Computed values

When KCuO2 (space group Cmcm) is calculated with HSE06 hybrid DFT, the static dielectric constant is 6.2.

We ran r²SCAN+rVV10 on tetragonal NaBBr4 (space group I41/a, No. 88) and found that its volume is 27.9 Å³/atom.

We ran r²SCAN with spin-orbit coupling on vacancy-ordered double perovskite cesium hexachloroplatinate (space group Fm-3m, No. 225) and found that its spin splitting at the valence edge in r2SCAN is 0.000 meV, its Rashba coefficient of the valence edge in r2SCAN is 0.00 eV Å, its spin splitting at the conduction edge in r2SCAN is 0.000 meV, its Rashba coefficient of the conduction edge in r2SCAN is 0.00 eV Å and its valley splitting of the valence edge in r2SCAN is 0.000 meV.

We ran r²SCAN+U, averaged at 300 K on monoclinic Fe3LaO6 (space group C2/m, No. 12) and found that its mean hole mass is 3.62 mₑ.

When tetragonal cadmium borohydride (space group I41/acd, No. 142) is calculated with r²SCAN+rVV10, the formation energy is -0.05 eV/atom.

When rock salt lithium fluoride (temperature: 300) is calculated with Boltzmann equation in r²SCAN, the mean lattice thermal conductivity in r2SCAN at 300 K is 14.85 W/(m K), the lattice thermal conductivity in its worst direction at 300 K by the Boltzmann equation in r2SCAN is 14.85 W/(m K), the ratio of the best direction's lattice thermal conductivity to the worst's at 300 K by the Boltzmann equation in r2SCAN is 1.00, the mean width of the phonons, as a share of their frequency, in r2SCAN at 300 K is 4.6 % and the share of the lattice thermal conductivity that is tunnelling between modes at 300 K by the Boltzmann equation in r2SCAN is 2 %. Measurements on it find a thermal conductivity of 0.113 W/(cm K) (single crystal, at 273 or 293 K).

We ran r2SCAN meta-GGA on rhombohedral Th2GeWN6 (space group R3, No. 146) and found that its volume is 12.2 Å³/atom.

We ran r²SCAN+rVV10 on CdIBr (space group Pmmn) and found that its calculated band gap is 2.33 eV.

We ran HSE06 hybrid DFT on ZnCl2 (space group Pna21) and found that its calculated least direct gap is 5.48 eV.

We ran HSE06 hybrid DFT on trigonal Zn2MnP2 (space group P-3m1, No. 164) and found that its calculated least direct gap is 1.80 eV.

We ran HSE06 hybrid DFT on Zn(N3)2 (space group I-42d) and found that its calculated band gap is 5.15 eV.

We ran r²SCAN+rVV10 on tetragonal InZn2NaTe4 (space group I-42m, No. 121) and found that its net magnetic moment is 0.00 μB/atom.